SnZn3Se2Te2 in No. 38
functional: DFT-LDA
CBM effective mass: 0.31 m_e